compound & symmetry & method & difference between the direct and fundamental band gaps (HSE06+SOC) [eV] & E$_{g}$(HSE06) − E$_{g}$(HSE06+SOC) [eV] \\
\hline
ScMgGa & F-43m, No. 216 & HSE06 with spin-orbit coupling & 0.29 & 0.00 \\